Task: estimate the vdW-DF result for the (11-20) facet of ScInO3 (scandium indium oxide) (R3c) (film thickness 10.8 Å) (remark: doubtful: it includes the strain energy of another functional's geometry).
Answer: surface energy 1.38 J/m^2

Task: estimate the PET-OMat-S (machine-learned potential) result for the (110) facet of intermetallic CoAg (P4/nmm) (film thickness 5.8 Å).
Answer: surface energy 1.30 J/m^2

Task: estimate the PET-OMat-S (machine-learned potential) result for the (001) facet of Ta4N5 (tantalum nitride) (I4/m) (film thickness 4.3 Å).
Answer: surface energy 1.23 J/m^2

Task: estimate the PET-OMat-S (machine-learned potential) result for the (11-20) surface of InGaAsSb (P3m1) (4.3 Å film).
Answer: surface energy 0.25 J/m^2